potassium chromium bromide K2CrBr4 (P4/mmm) / HSE06 / calculated minimum direct band gap 4.23 eV
cesium gadolinium copper sulfide CsGdCuS3 (Cmcm) / HSE06 / calculated band-gap energy 0.6 eV
Ca3TeS2 (Immm) / r2SCAN+rVV10 / energy separation between the two highest valence bands 0.38 eV
zinc titanium nitride ZnTi4N3 (P6_3/mmc) / HSE06 / calculated band-gap energy 0.0 eV
C14H16MnN2O6 (P21/c) / r2SCAN+rVV10 / Curie–Weiss temperature -0.32 K
platinum gold silicide Pt5AuSi (P4/mmm) / r²SCAN / E_f -0.3 eV/atom
NH4FeMo2O8 (Pnma) / r2SCAN+U / electron effective mass along the b axis 5.4 mₑ
zirconium niobium oxide ZrNb3O6 (R-3) / r2SCAN shifted to the HSE06 gap / index of refraction at 589 nm for light polarized perpendicular to the c-axis 3.03 / refractive index for 589 nm light polarised parallel to the c-axis 3.11
sodium mercury manganese chloride NaHgMnCl6 (C2/c) / r2SCAN+U+rVV10 / electron effective mass 36.00 mₑ
Th2N3H (P3m1) / r²SCAN / conduction-band effective mass parallel to the ab plane 0.57 mₑ / electron effective mass along c 1.2 mₑ
Ba6SrZr(BO3)6 (R-3) / r2SCAN shifted to the HSE06 gap / static refractive index n(0) 1.75 / high-frequency dielectric constant ε∞ 3.06 / index of refraction at 589 nm 1.77 / Δn (long-wavelength limit) 0.007 / birefringence value (Δn) at λ = 589 nm 0.007 / Abbe number (νd) 54
HgCdRe2O8 (C2/m) / r2SCAN+rVV10 / average Bader volume of Hg 43.0 Å³ / average Bader volume of Cd 14.1 Å³ / average Bader volume of Re 11.9 Å³ / average Bader volume of O 17.2 Å³